crystal & symmetry & case & method & remark & result \\
\hline
Zn7Au2Sc3 & R-3m & Mössbauer hyperfine parameters of 197Au & r²SCAN & - & Au quadrupole splitting -0.57 mm/s; EFG tensor eigenvalue Vzz for Au -5.41 ×10²¹ V/m²; electric field gradient asymmetry η at the gold nucleus 0.00 \\
GaYBa2S5 & P-1 & negative charge carriers (e⁻) & HSE06 + SOC & - & Seebeck coefficient at 900 K and a carrier concentration of 1e+21 cm⁻³ -45 μV K⁻¹ \\
BeMgSe2 & I-42d & Mg self-interstitial, in the growth that favours it most & r2SCAN with HSE06 band edges & further charges may be stable & charge-state +2 formation energy (EF at the VB maximum) -1.30 eV; charge-state +1 formation energy (EF at the VB maximum) 1.11 eV; charge-state 0 formation energy (EF at the VB maximum) 3.52 eV \\
Hg2CuRb3Cl9 & P-3m1 & - & HSE06 & - & largest sphere-integrated Cu moment magnitude 0.66 μB \\
Mn2CaRb3Br9 & P-3m1 & - & r2SCAN + SOC & - & manganese orbital moment m_orb for S ∥ c 0.013 μB; orbital contribution to the Mn magnetic moment with spins oriented along the a axis 0.013 μB \\
Hf2BaO5 & C2/m & substitutional Pr on the Ba site, site 4i at 0.15 0 0.5, in the growth that favours it most & r2SCAN with HSE06 band edges & further charges may be stable & charge-state +1 formation energy (EF at the VB maximum) -3.95 eV \\
zinc orthostannate & Cmmm & substitutional Cl on the O site, site 4g at 0.25 0 0, in the growth that favours it most & r2SCAN with HSE06 band edges & further charges may be stable & charge-state +1 formation energy (EF at the VB maximum) -0.98 eV \\
AuTe2Se & C2/m & - & r2SCAN+rVV10 & - & EFG tensor eigenvalue Vzz for Au 13.8 ×10²¹ V/m²; electric field gradient asymmetry η at the gold nucleus 0.51; size of the Au NMR quadrupolar coupling CQ 183 MHz; highest pure quadrupole resonance frequency of gold 95.1 MHz \\